formula & space group & system & functional & electronic DOS in a window of about ±0.4 eV centered on the Fermi energy [states/eV per atom] \\
\hline
Hf₆NiSi₂ & P-62m & Al substitutional on Si, 1 of 6 replaced & r²SCAN & 0.788 \\
NiPtSi & P4/nmm & Ge substitutional on Si, 1 of 8 replaced & GGA-PBEsol & 0.186 \\